Compound; Space group; System; Functional; Remark; Energy of formation [eV]
VPt5Ni6; No. 71; neutral Vac_Pt defect (site 3 of 3), 36-atom cell, chemical potentials of the pure elements; r2SCAN; -; 2.1
BaCuSnSb; P21/m; neutral Cu interstitial, 32-atom cell, from the pure elements; r2SCAN; -; 1.0
ScFe4Al8; No. 139; neutral Sc_Fe defect, 26-atom cell, chemical potentials of the pure elements; LDA; doubtful: it includes the strain energy of another functional's geometry; 1.4
In8Te3Se4S; No. 156; neutral V_Se defect (site 4 of 4), 48-atom cell, chemical potentials of the pure elements; rVV10; -; 2.3